Calculated properties

| Formula | Case | Theory | Remark | Result |
|---|---|---|---|---|
| O_i near the Al<sub>2</sub>O<sub>3</sub>/GaAs(001) interface with Ga termination | 6.2 Å into the amorphous Al2O3 from interface 1, the upper cation-terminated (001) face of GaAs against Al2O3, bonded to 1 Al + 1 O at charge 0, bonded to 3 Al at charge -2, Fermi level at the VBM of GaAs, against O2 molecules | r2SCAN meta-GGA | one site in one model; the defect moves or rebonds away from this site; not converged with the cell's size; its depth differs with its charge; not checked against measurements | defect formation energy in charge state -2 -0.82 eV |
| acac adsorbed on Al/Cu-terminated η2-CuAl(001) (axes b < c < a) | acac: acetylacetonate | RPBE//rev-vdW-DF2 | the same calculation in rev-vdW-DF2 missed its lab check | formation energy referenced to gas-phase CH<sub>4</sub>, H<sub>2</sub>O and H<sub>2</sub> 4.68 eV |
| SiH<sub>3</sub>SiHSiH<sub>3</sub>* on acac-precovered NiSi(111) (mixed Ni–Si termination, 1.9 acac ligands/nm²) | 1.54 nm² cell, acac: acetylacetonate | rev-vdW-DF2 | this method missed its lab check on clean surfaces | E<sub>f</sub> (vs. SiH<sub>4</sub>(g), H<sub>2</sub>(g)) -0.96 eV |
| interstitial Cl in amorphous In-Zn oxide (In:Zn = 2:1) | at a site where it rests at charge -1 as a chloride ion, with Cl bonded to Zn at 2.32 Å, Zn at 2.35 Å, In at 2.60 Å, Fermi level at the conduction band minimum, against ½Cl2 | r2SCAN meta-GGA | a learned potential made the glass; not checked against measurements; one site in one model; includes a lasting rearrangement of the glass | formation energy in charge state -1 -0.53 eV |
| SiH3SiH2 adsorbed on Co/Si-terminated CoSi(100) precovered with 4.3 PF3 per nm² | 1.17 nm² cell | rev-vdW-DF2 | this method missed its lab check on clean surfaces | E<sub>f</sub> (vs. SiH<sub>4</sub>(g), H<sub>2</sub>(g)) -0.77 eV; adsorption energy relative to that on the clean surface (positive = destabilized) 1.66 eV |
| H_i near the HfO<sub>2</sub>/InAs(001) interface with In termination | 7.1 Å into the InAs from interface 2, the lower cation-terminated (001) face of InAs against HfO2, bonded to 1 As at charge +1, bonded to 1 In at charge -1, Fermi level at the VBM of InAs, against H2 molecules | HSE06 hybrid DFT | one site in one model; its depth differs with its charge; not checked against measurements | defect formation energy in charge state +1 0.42 eV; defect formation energy in charge state -1 2.19 eV |
| interstitial H in amorphous In-Sn oxide (In:Sn = 1:1) | mean over sites, Fermi level at the conduction band minimum, against ½H2 | DD-PBE0 | a learned potential made the glass; not checked against measurements; some of its traps are shallow in r2SCAN, and may ionise in a larger cell | formation energy in charge state -1 0.27 eV |
| interstitial H near the interface of amorphous ZrO2 on amorphous Al2O3 | 1.9 Å into the amorphous ZrO2 from interface 2, bonded to 1 O at charge +1, bonded to 2 Zr at charge -1, Fermi level at the VBM of amorphous ZrO2, against H2 molecules | HSE06 hybrid DFT | one site in one model; not checked against measurements | defect formation energy in charge state +1 -3.66 eV; defect formation energy in charge state -1 4.26 eV |
| F on O's site in amorphous In-Ga oxide (In:Ga = 1:5) | at an O site originally bonded to Ga at 1.84 Å, Ga at 1.90 Å, Ga at 1.98 Å, Fermi level at the conduction band minimum, against ½F2 and ½O2 | HISS | a learned potential made the glass; not checked against measurements; one site in one model | formation energy in charge state +1 -0.04 eV |
| CH<sub>2</sub> adsorbed on Rh(111) precovered with 2.5 Me-amd per nm² | 1.57 nm² cell, Me-amd: N,N'-dimethylacetamidinate | rev-vdW-DF2 | this method missed its lab check on clean surfaces | E<sub>f</sub> (vs. CH<sub>4</sub>(g), H<sub>2</sub>(g)) 0.75 eV |
| CH<sub>3</sub>C(CH<sub>3</sub>)NCCH<sub>3</sub> on the (101) face of Al/Cu-terminated θ-CuAl<sub>2</sub> | - | optB88-vdW//rev-vdW-DF2 | the same calculation in rev-vdW-DF2 missed its lab check | formation energy referenced to gas-phase CH<sub>4</sub>, NH<sub>3</sub> and H<sub>2</sub> 4.42 eV |
| CHC adsorbed on Ir(111) precovered with 3.9 N per nm² | 1.03 nm² cell | r²SCAN+rVV10//rev-vdW-DF2 | the same calculation in rev-vdW-DF2 missed its lab check on clean surfaces | E<sub>f</sub> (vs. CH<sub>4</sub>(g), H<sub>2</sub>(g)) 3.19 eV; adsorption energy relative to that on the clean surface (positive = destabilized) 0.58 eV |
| an O vacancy near the interface of orthorhombic Hf0.5Zr0.5O2(100) on amorphous Al2O3 | 2.9 Å into the amorphous Al2O3 from interface 2, at a site bonded to 3 Al, Fermi level at the VBM of orthorhombic Hf0.5Zr0.5O2, against O2 molecules | r2SCAN meta-GGA | one site in one model; a lower structure may be missing; not checked against measurements | defect formation energy in charge state +2 -1.94 eV |
| an O vacancy in amorphous In-Sn oxide (In:Sn = 5:1) | mean over sites, Fermi level at the conduction band minimum, against ½O2 | HISS | a learned potential made the glass; not checked against measurements; some of its traps are shallow in r2SCAN, and may ionise in a larger cell; at some sites another trap is over 1 eV lower | formation energy in charge state 0 3.82 eV |
| SiH<sub>3</sub>SiH<sub>2</sub>SiH<sub>2</sub> adsorbed on Ru/Si-terminated CsCl-type RuSi(110) precovered with 7.2 Cl per nm² | simulation cell of 0.97 nm² in the surface plane | rev-vdW-DF2 | this method missed its lab check on clean surfaces; the surface itself rearranges; the layer rearranges into a higher form than its reference, and a lower one may exist | E<sub>f</sub> (vs. SiH<sub>4</sub>(g), H<sub>2</sub>(g)) -1.06 eV |
| IrF adsorbate on the IrAl(110) slab with mixed Al–Ir termination and a pre-existing Al adlayer of 15.6 atoms/nm² | simulation cell of 1.02 nm² in the surface plane | optB88-vdW//rev-vdW-DF2 | the same calculation in rev-vdW-DF2 missed its lab check on clean surfaces | formation energy relative to Ir(s), HF(g) and H<sub>2</sub>(g) -1.03 eV; adsorption energy relative to that on the clean surface (positive = destabilized) -1.73 eV |
| H interstitial in amorphous In-Sn-Zn-O (In:Sn:Zn = 1:1:1) | averaged over sites, E<sub>F</sub> = CBM, ½H<sub>2</sub> reference | HISS | a learned potential made the glass; not checked against measurements; some of its traps are shallow in r2SCAN, and may ionise in a larger cell | formation energy in charge state -1 0.41 eV |
| Al on Zn's site near the interface of amorphous Al2O3 on amorphous InGaZn4O7 | 6.9 Å into the amorphous InGaZn4O7 from interface 2, at a site bonded to 4 O, Fermi level at the VBM of amorphous InGaZn4O7, against fcc Al and hcp Zn | HISS | one site in one model; a hybrid's energy for a metal is a doubtful reference; not checked against measurements | defect formation energy in charge state +1 -6.89 eV |
| a Si vacancy near the interface of HfO2 on Si(001) | 1.6 Å into the Si from interface 2, the lower (001) face of Si against HfO2, at a site bonded to 4 Si, Fermi level at the VBM of Si, against Si | HISS | one site in one model; a nearby site is lower; a lower state of another sort isn't counted; includes a wider rearrangement of the stack; not converged with the cell's size; not checked against measurements | defect formation energy in charge state 0 3.20 eV |
| interstitial-type O defect near the boundary of non-crystalline HfO<sub>2</sub> on non-crystalline InGa<sub>3</sub>Zn<sub>2</sub>O<sub>8</sub> | 0.7 Å from interface 1 on the amorphous HfO<sub>2</sub> side, bonded to 1 O when charged +2 and to 2 Hf + 2 Zn when charged -2, E<sub>F</sub> at the valence-band top of amorphous InGa<sub>3</sub>Zn<sub>2</sub>O<sub>8</sub>, relative to molecular O<sub>2</sub> | HISS | one site in one model; includes a wider rearrangement of the stack; not checked against measurements | defect formation energy in charge state -1 3.41 eV; defect formation energy in charge state -2 5.48 eV |
| SiF<sub>3</sub> adsorbed on a silicon-terminated TaSi<sub>2</sub>(10-12) slab precovered with 3.9 chlorine atoms per nm² | simulation cell of 1.53 nm² in the surface plane | r²SCAN+rVV10//rev-vdW-DF2 | the same calculation in rev-vdW-DF2 missed its lab check on clean surfaces | formation energy referenced to gas-phase HF, SiH<sub>4</sub> and H<sub>2</sub> -4.72 eV; adsorption energy relative to that on the clean surface (positive = destabilized) 0.00 eV |
| Cl interstitial in low-density amorphous InGaZnO<sub>4</sub> (5.24 g/cm³) | at a site hosting a chloride anion at q = -1, Cl coordinated to Zn (2.39 Å) and In (2.79 Å), E<sub>F</sub> = E<sub>C</sub>, ½Cl<sub>2</sub> reference | r2SCAN meta-GGA | a learned potential made the glass; not checked against measurements; one site in one model | formation energy in charge state -1 -1.68 eV |
| adsorbed CH<sub>2</sub>CH<sub>2</sub>OH on chd-precovered (1.9 nm⁻²) Ru(0001) | 1.59 nm² cell, chd: 1,3-cyclohexadiene | RPBE//rev-vdW-DF2 | the same calculation in rev-vdW-DF2 missed its lab check on clean surfaces | formation energy referenced to gas-phase CH<sub>4</sub>, H<sub>2</sub>O and H<sub>2</sub> 2.96 eV |
| SiH<sub>2</sub>CH<sub>3</sub>* on Si-terminated Mo<sub>3</sub>Si(110) precovered by CH<sub>3</sub>* at 7.4 nm⁻² | simulation cell of 1.35 nm² in the surface plane | RPBE//rev-vdW-DF2 | the same calculation in rev-vdW-DF2 missed its lab check on clean surfaces; the layer has a lower arrangement that the search missed | formation energy referenced to gas-phase CH<sub>4</sub>, SiH<sub>4</sub> and H<sub>2</sub> 0.94 eV; adsorption energy relative to that on the clean surface (positive = destabilized) 1.34 eV |
| interstitial O in amorphous In-Ga-Zn oxide (In:Ga:Zn = 1:3:2) | at a site where it rests at charge 0 as a peroxide ion, with O bonded to Ga at 1.94 Å, Ga at 2.12 Å, and O bonded to Zn at 2.02 Å, Ga at 2.16 Å, Zn at 2.19 Å, Fermi level at the conduction band minimum, against ½O2 | HSE06 (relaxed in HSE06) | a learned potential made the glass; not checked against measurements, and a related check on crystals missed; one site in one model; a lower form of another sort isn't counted | formation energy in charge state -1 -0.55 eV |
| Al(CH3CH(CH2)CH3)3Cl adsorbed on Al-terminated NiAl(100) | - | RPBE//rev-vdW-DF2 | the same calculation in rev-vdW-DF2 missed its lab check | E<sub>form</sub> using solid Al and CH<sub>4</sub>, HCl and H<sub>2</sub> gases as references 8.21 eV |
| SiHCl<sub>2</sub>/C54-TiSi<sub>2</sub>(111) (Si termination, C<sub>6</sub>H<sub>6</sub> precoverage 1.7 nm⁻²) | simulation cell of 1.82 nm² in the surface plane | rev-vdW-DF2 | this method missed its lab check on clean surfaces | formation energy referenced to gas-phase HCl, SiH<sub>4</sub> and H<sub>2</sub> -2.55 eV |
| SiH3SiH2SiH2 adsorbed on Si-terminated MnP-type RhSi(011) (axes b < a < c) precovered with 4.4 CH2CHCH2 per nm² | simulation cell of 1.58 nm² in the surface plane | rev-vdW-DF2 | this method missed its lab check on clean surfaces; a bond is so stretched that an adsorbate may be little more than its pieces; the layer rearranges into a higher form than its reference, and a lower one may exist | E<sub>f</sub> (vs. SiH<sub>4</sub>(g), H<sub>2</sub>(g)) -1.27 eV; adsorption energy relative to that on the clean surface (positive = destabilized) 0.57 eV |
| an O vacancy near the interface of HfO2 on GaN(0001) | 3.9 Å into the amorphous HfO2 from interface 2, the N face, (000-1), of GaN against HfO2, at a site bonded to 4 Hf, Fermi level at the VBM of GaN, against O2 molecules | HSE06 hybrid DFT | one site in one model; not checked against measurements | defect formation energy in charge state +1 3.49 eV; defect formation energy in charge state 0 6.16 eV |
| H interstitial close to the Si(001)/Al<sub>2</sub>O<sub>3</sub> interface | 0.8 Å into the amorphous Al2O3 from interface 2, the lower (001) face of Si against Al2O3, bonded to 1 O at charge +1, bonded to 1 Si at charge -1, Fermi level at the VBM of Si, against H2 molecules | HSE06 hybrid DFT | one site in one model; its depth differs with its charge; not checked against measurements | defect formation energy in charge state -1 0.52 eV |
| atomic O adsorbed on Si-terminated tetragonal WSi2(112) precovered with 12.1 O per nm² | 1.24 nm² cell | optB88-vdW//rev-vdW-DF2 | the same calculation in rev-vdW-DF2 missed its lab check on clean surfaces; the surface itself rearranges; the layer rearranges into a higher form than its reference, and a lower one may exist; may include a further rebuilding of the surface | E<sub>f</sub> (vs. H<sub>2</sub>O(g), H<sub>2</sub>(g)) -1.26 eV; adsorption energy relative to that on the clean surface (positive = destabilized) -0.19 eV |
| Ga substituting for Al near the a-Al<sub>2</sub>O<sub>3</sub>/a-InGaZnO<sub>4</sub> interface | 4.9 Å into the amorphous Al2O3 from interface 2, at a site bonded to 5 O, Fermi level at the VBM of amorphous InGaZnO4, against α-Ga and fcc Al | HSE06 hybrid DFT | one site in one model; a hybrid's energy for a metal is a doubtful reference; not checked against measurements | defect formation energy in charge state 0 2.97 eV |